DFT results

1. CaPt3O6 in Immm: HSE06 hybrid DFT calculated band gap 1.14 eV
2. Fe1 Si2 in Cmce: DD-r²SCANH calculated band gap 1.21 eV; vs measured: band gap 0.83 eV (β, single crystal, indirect, p-type, extrapolated to 0 K, exciton binding energy of 12.6 meV assumed, optical absorption)
3. PbNb2O6 in P-31m: HSE06 hybrid DFT calculated band gap 3.27 eV
4. Be7 Cu1 Li1 in I4_1md: r2SCAN meta-GGA calculated band gap 0.00 eV